First-principles data

amorphous SiO2 surface bearing 4.1 OH groups per nm², reaction O-H* + MoO2Cl2 → O-MoO2Cl* + HCl at a full inhibitor layer of benzotriazole (bound by benzotriazole + OH* → C6H4N3* + H2O; 2.1 per nm²), supercell area 1.45 nm², p_gas = 10 Pa
functional: transition-state theory on r2SCAN+rVV10
remark: not checked against measurements; one patch of a glass that a learned potential made; the slab has a lower form; with estimated vibrations
log10(k_des/s⁻¹) of the gaseous product at 400 °C: 11.9
log10 of the reaction probability per surface collision at 400 °C: -5.9